Computed values

- amorphous In-Ga oxide (In:Ga = 2:1), O atom (bonded to 3 In and 1 Ga; to 2 In and 1 Ga without the defect; 3.97 Å from the defect) at an O vacancy (charge +2; the missing O was bonded to 3 In and 1 Ga; nearest metals In at 2.4 Å, Ga at 2.5 Å, In at 2.5 Å, In at 2.6 Å and Ga at 3.3 Å): HSE06 on r²SCAN geometries (remark: such values missed their lab check; a learned potential made the glass; includes a lasting rearrangement of the glass) quadrupole coupling C_Q of ¹⁷O -1.35 MHz
- In-Zn-O in the amorphous phase (In:Zn at. ratio 1:2), O atom (bonded to 1 In and 3 Zn; 3.22 Å from the defect) at an O vacancy holding two H (charge +2; as one H on metal and a hydroxyl; the missing O was bonded to 1 In and 3 Zn; nearest metals Zn at 1.7 Å, In at 1.9 Å, Zn at 2.2 Å, Zn at 2.7 Å and In at 3.3 Å): HSE06 on r²SCAN geometries (remark: such values missed their lab check; a learned potential made the glass) quadrupole coupling C_Q of ¹⁷O 2.33 MHz
- amorphous In-Ga-Zn oxide (In:Ga:Zn = 1:4:1), O atom (bonded to 1 Ga and 3 Zn; 3.67 Å from the defect) at interstitial H (charge +1; as a hydroxyl; nearest metals Ga at 2.3 Å, Ga at 2.4 Å, Ga at 2.7 Å, Ga at 3.0 Å and Ga at 3.0 Å): HSE06 on r²SCAN geometries (remark: such values missed their lab check; a learned potential made the glass; the sign means little, as η is near 1) quadrupole coupling C_Q of ¹⁷O -3.57 MHz
- amorphous multicomponent oxide with In, Ga and Zn cations in a mole ratio of 3:1:1, O atom (bonded to 3 In and 1 Ga; 3.96 Å from the defect) at an O vacancy holding two H (charge +2; as one H on metal and a hydroxyl; the missing O was bonded to 2 In and 1 Ga; nearest metals Ga at 1.7 Å, In at 2.3 Å, In at 2.9 Å, In at 3.3 Å and Zn at 3.4 Å): LAK on r²SCAN geometries (remark: such values missed their lab check; a learned potential made the glass; includes a lasting rearrangement of the glass) quadrupole coupling C_Q of ¹⁷O -2.32 MHz
- Ga-Zn-O in the amorphous phase (Ga:Zn at. ratio 1:1), O atom (bonded to 2 Ga and 1 Zn; 1.71 Å from the defect) at interstitial H (charge +1; as a hydroxyl; nearest metals Zn at 2.3 Å, Ga at 2.6 Å, Ga at 2.6 Å, Zn at 2.6 Å and Zn at 2.7 Å): LAK on r²SCAN geometries (remark: such values missed their lab check; a learned potential made the glass) quadrupole coupling C_Q of ¹⁷O 4.44 MHz
- amorphous Ga-Zn oxide (Ga:Zn = 5:1), O atom (bonded to 3 Ga; 2.89 Å from the defect) at interstitial H (charge -1; as H on metal; nearest metals Ga at 1.6 Å, Ga at 2.1 Å, Ga at 2.5 Å, Ga at 3.0 Å and Ga at 3.7 Å): LAK on r²SCAN geometries (remark: such values missed their lab check; a learned potential made the glass; usually not the lowest form at this charge; includes a lasting rearrangement of the glass) quadrupole coupling C_Q of ¹⁷O 3.97 MHz
- amorphous In-Ga oxide (In:Ga = 1:5), O atom (bonded to 1 In and 2 Ga at 1.85 to 2.12 Å), defect-free, quenched sample 6: r²SCAN with semicore states (remark: such values missed their lab check; a learned potential made the glass) quadrupole coupling C_Q of ¹⁷O 5.58 MHz
- amorphous Ga2O3, O atom (bonded to 3 Ga; 2.92 Å from the defect) at interstitial H (charge -1; as H on metal; nearest metals Ga at 1.5 Å, Ga at 2.6 Å, Ga at 2.6 Å, Ga at 2.7 Å and Ga at 3.4 Å): HSE06 on r²SCAN geometries (remark: such values missed their lab check; a learned potential made the glass; usually not the lowest form at this charge) quadrupole coupling C_Q of ¹⁷O 5.16 MHz
- In-Ga-O in the amorphous phase (In:Ga at. ratio 1:2), O atom (bonded to 1 In and 2 Ga at 1.89 to 2.11 Å) (the higher in coupling of 2 such), defect-free, quenched sample 5: r²SCAN with semicore states (remark: such values missed their lab check; a learned potential made the glass) quadrupole coupling C_Q of ¹⁷O 4.54 MHz
- Ga-Zn-O in the amorphous phase (Ga:Zn at. ratio 1:2), O atom (bonded to 1 Ga and 3 Zn; 2.63 Å from the defect) at interstitial H (charge -1; as H on metal; nearest metals Zn at 1.6 Å, Zn at 1.7 Å, Zn at 2.3 Å, Zn at 2.5 Å and Ga at 2.9 Å): LAK on r²SCAN geometries (remark: such values missed their lab check; a learned potential made the glass; usually not the lowest form at this charge) quadrupole coupling C_Q of ¹⁷O 2.58 MHz
- amorphous In-Ga-Zn oxide (In:Ga:Zn = 1:3:2), O atom (of a hydroxyl; neighbours Ga at 1.95 Å (which has 4 O), Zn at 2.00 Å (5 O), Zn at 2.22 Å (4 O); H at 1.003 Å; 1.0 Å from the defect) at interstitial H (charge +1; as a hydroxyl; nearest metals Ga at 2.3 Å, Zn at 2.4 Å, Zn at 2.5 Å, Zn at 2.7 Å and Ga at 2.9 Å): DFT-r2SCAN (remark: such values missed their lab check; a learned potential made the glass; includes a lasting rearrangement of the glass; the sign means little, as η is near 1) quadrupole coupling C_Q of ¹⁷O -3.49 MHz, field-gradient asymmetry η 0.88
- amorphous In-Ga-Zn oxide (In:Ga:Zn = 2:3:1), O atom (bonded to 1 In and 2 Ga; 2.82 Å from the defect) at interstitial H (charge +1; as a hydroxyl; nearest metals Ga at 2.5 Å, Ga at 2.6 Å, Ga at 2.6 Å, Zn at 2.7 Å and In at 2.8 Å): HSE06 on r²SCAN geometries (remark: such values missed their lab check; a learned potential made the glass) quadrupole coupling C_Q of ¹⁷O 6.15 MHz
- amorphous In-Zn oxide (In:Zn = 2:1), O atom (bonded to 1 In and 3 Zn at 1.99 to 2.14 Å), defect-free, quenched sample 4: r²SCAN with semicore states (remark: such values missed their lab check; a learned potential made the glass) quadrupole coupling C_Q of ¹⁷O 5.48 MHz
- amorphous multicomponent oxide with In, Ga and Zn cations in a mole ratio of 4:1:1, O atom (bonded to 5 In; 3.00 Å from the defect) at an O vacancy (charge 0; the missing O was bonded to 3 In and 2 Zn; nearest metals In at 1.5 Å, In at 2.3 Å, In at 2.4 Å, Zn at 2.4 Å and Zn at 2.5 Å): DFT-r2SCAN (remark: such values missed their lab check; a learned potential made the glass) quadrupole coupling C_Q of ¹⁷O 0.92 MHz, field-gradient asymmetry η 0.74
- amorphous In-Zn oxide (In:Zn = 1:3), O atom (bonded to 1 In and 3 Zn; 3.04 Å from the defect) at an O vacancy holding one H (charge -1; as H on metal; the missing O was bonded to 2 In and 1 Zn; nearest metals Zn at 1.9 Å, In at 2.1 Å, In at 2.2 Å, Zn at 2.6 Å and Zn at 2.9 Å): DFT-r2SCAN (remark: such values missed their lab check; a learned potential made the glass; it may ionize in a larger cell; metals trap two of the electrons, and in HSE06 such forms are almost never as stable as charge +1) quadrupole coupling C_Q of ¹⁷O -2.18 MHz, field-gradient asymmetry η 0.68
- amorphous multicomponent oxide with In, Ga and Zn cations in a mole ratio of 1:1:4, O atom (bonded to 1 In and 3 Zn at 1.96 to 2.11 Å), defect-free, quenched sample 6: LAK on r²SCAN geometries (remark: such values missed their lab check; a learned potential made the glass) quadrupole coupling C_Q of ¹⁷O 3.04 MHz
- In-Ga-O in the amorphous phase (In:Ga at. ratio 1:1), O atom (bonded to 1 In and 2 Ga; 3.39 Å from the defect) at an O vacancy holding one H (charge -1; as H on metal; the missing O was bonded to 4 In; nearest metals In at 2.0 Å, In at 2.1 Å, In at 2.3 Å, In at 2.4 Å and In at 3.8 Å): LAK on r²SCAN geometries (remark: such values missed their lab check; a learned potential made the glass; it may ionize in a larger cell; metals trap two of the electrons, and in HSE06 such forms are almost never as stable as charge +1) quadrupole coupling C_Q of ¹⁷O 4.87 MHz
- Ga-Zn-O in the amorphous phase (Ga:Zn at. ratio 2:1), O atom (bonded to 2 Ga and 1 Zn; 3.74 Å from the defect) at interstitial H (charge +1; as a hydroxyl; nearest metals Ga at 2.4 Å, Ga at 2.4 Å, Ga at 2.6 Å, Ga at 2.9 Å and Ga at 2.9 Å): DFT-r2SCAN (remark: such values missed their lab check; a learned potential made the glass; includes a lasting rearrangement of the glass) quadrupole coupling C_Q of ¹⁷O 4.22 MHz, field-gradient asymmetry η 0.77
- amorphous multicomponent oxide with In, Ga and Zn cations in a mole ratio of 1:3:6, O atom (bonded to 1 In and 3 Zn; 2.76 Å from the defect) at interstitial H (charge -1; as a hydroxyl; nearest metals Ga at 2.5 Å, Zn at 2.5 Å, In at 3.0 Å, In at 3.0 Å and Ga at 3.0 Å): DFT-r2SCAN (remark: such values missed their lab check; a learned potential made the glass; it may ionize in a larger cell; metals trap two of the electrons, and in HSE06 such forms are almost never as stable as charge +1) quadrupole coupling C_Q of ¹⁷O -2.23 MHz, field-gradient asymmetry η 0.41
- amorphous multicomponent oxide with In, Ga and Zn cations in a mole ratio of 2:1:3, O atom (bonded to 2 In and 1 Zn; 3.05 Å from the defect) at interstitial H (charge +1; as a hydroxyl; nearest metals Zn at 2.4 Å, In at 2.5 Å, Zn at 2.7 Å, In at 2.7 Å and Ga at 3.0 Å): HSE06 on r²SCAN geometries (remark: such values missed their lab check; a learned potential made the glass; includes a lasting rearrangement of the glass) quadrupole coupling C_Q of ¹⁷O 5.68 MHz
- amorphous multicomponent oxide with In, Ga and Zn cations in a mole ratio of 3:1:2, O atom (bonded to 2 In and 2 Zn; 3.04 Å from the defect) at an O vacancy (charge +2; the missing O was bonded to 2 In and 1 Zn; nearest metals Zn at 2.2 Å, In at 2.6 Å, In at 2.6 Å, Zn at 2.9 Å and In at 3.1 Å): LAK on r²SCAN geometries (remark: such values missed their lab check; a learned potential made the glass) quadrupole coupling C_Q of ¹⁷O -1.80 MHz
- glassy InGaZnO₄, O atom (bonded to 2 In and 1 Zn; 2.79 Å from the defect) at an O vacancy holding one H (charge -1; as H on metal; the missing O was bonded to 3 In; nearest metals In at 1.7 Å, In at 1.8 Å, In at 2.2 Å, Zn at 3.1 Å and In at 3.2 Å): HSE06 on r²SCAN geometries (remark: such values missed their lab check; a learned potential made the glass; it may ionize in a larger cell; metals trap two of the electrons, and in HSE06 such forms are almost never as stable as charge +1) quadrupole coupling C_Q of ¹⁷O 4.28 MHz
- In-Ga-O in the amorphous phase (In:Ga at. ratio 3:1), O atom (bonded to 3 In and 1 Ga; 3.43 Å from the defect) at interstitial H (charge -1; as a hydroxyl; nearest metals Ga at 2.3 Å, In at 2.7 Å, In at 2.8 Å, In at 2.9 Å and In at 3.1 Å): HSE06 on r²SCAN geometries (remark: such values missed their lab check; a learned potential made the glass; metals trap two of the electrons, and in HSE06 such forms are almost never as stable as charge +1; includes a lasting rearrangement of the glass) quadrupole coupling C_Q of ¹⁷O 2.60 MHz